{"formula": "bare W(110)", "case": "reaction MoCl5 → MoCl4* + Cl* at a full inhibitor layer of acetone (bound by acetone → C3H5O* + ½ H2; 4.7 per nm²), less one molecule per cell,, 1.48 nm² cell", "xc": "optB88-vdW//r2SCAN+rVV10", "remark": "not checked against measurements; the inhibitors move aside, over an unknown barrier", "ΔETS (vs. separated reactants) [eV]": -2.28, "activation energy Ea referenced to the adsorbed state [eV]": 0.47, "increase in TS energy caused by the inhibitor, relative to the uninhibited surface, each at its best site [eV]": 3.71, "energy change of reaction from isolated reactants to adsorbed products [eV]": -2.34}
{"formula": "bare TiN(100)", "case": "reaction [C12H28NSi]* + Ru(EtCp)2 → EtCp* + [C12H28NSi]Ru(EtCp)* (Ru(EtCp)2 = bis(ethylcyclopentadienyl)ruthenium) at a full inhibitor layer of (dimethylamino)dimethyl(octyl)silane (bound by SiMe2(nOct)(NMe2) → SiC12H28N* + ½ H2; 1.1 per nm²), 1.78 nm² cell", "xc": "r2SCAN+rVV10", "remark": "not checked against measurements; from a constrained structure, not a true saddle", "ΔETS (vs. separated reactants) [eV]": 4.82}
{"formula": "bare Cu(111)", "case": "reaction HfCp(OMe)3 → Hf(C5H5)(OMe)2* + OMe* (HfCp(OMe)3 = (cyclopentadienyl)trimethoxohafnium) at a full inhibitor layer of aniline (bound by aniline → C6H6N* + ½ H2; 5.4 per nm²), less one molecule per cell,, 1.48 nm² cell", "xc": "optB88-vdW//r2SCAN+rVV10", "remark": "not checked against measurements; a structure isn't fully relaxed; from a constrained structure, not a true saddle", "ΔETS (vs. separated reactants) [eV]": 1.80, "activation energy Ea referenced to the adsorbed state [eV]": 2.53, "increase in TS energy caused by the inhibitor, relative to the uninhibited surface, each at its best site [eV]": 2.16}
{"formula": "a-HfO₂ with a surface OH coverage of 6.7 per nm²", "case": "reaction O-H* + LaCp3 → O-La(C5H5)2* + CpH (LaCp3 = tris(cyclopentadienyl)lanthanum) at a full inhibitor layer of aniline (bound by aniline + OH* → C6H6N* + H2O; 4.2 per nm²), in-plane cell area 1.19 nm²", "xc": "r2SCAN+rVV10", "remark": "not checked against measurements; a surface atom is drawn up, over an unknown barrier; an unconfirmed saddle; one patch of a glass that a learned potential made", "ΔETS (vs. separated reactants) [eV]": 1.99, "activation energy Ea referenced to the adsorbed state [eV]": 2.94, "increase in TS energy caused by the inhibitor, relative to the uninhibited surface, each at its best site [eV]": 3.12}
{"formula": "α-cristobalite SiO2(101) with 4.9 single silanols per nm²", "case": "reaction O-H* + HfCl4 → O-HfCl3* + HCl at a full inhibitor layer of (dimethylamino)trimethylsilane (bound by SiMe3(NMe2) + H* → SiC3H9* + C2H7N; 2.5 per nm²), less one molecule per cell,, 1.63 nm² cell", "xc": "r2SCAN+rVV10", "remark": "not checked against measurements; from a constrained structure, not a true saddle", "ΔETS (vs. separated reactants) [eV]": -0.52, "activation energy Ea referenced to the adsorbed state [eV]": 0.61, "increase in TS energy caused by the inhibitor, relative to the uninhibited surface, each at its best site [eV]": 0.28}
{"formula": "ruthenium (0001) with 100% of its fcc hollows filled by adsorbed H", "case": "reaction Hf(MeCp)2Me(OMe) → Hf(MeCp)2(OMe)* + Me* (Hf(MeCp)2Me(OMe) = methoxo(methyl)bis(methylcyclopentadienyl)hafnium), in-plane cell area 1.01 nm²", "xc": "optB88-vdW//r2SCAN+rVV10", "remark": "r2SCAN+rVV10 missed its lab check on barriers; from a constrained structure, not a true saddle", "ΔETS (vs. separated reactants) [eV]": -0.09}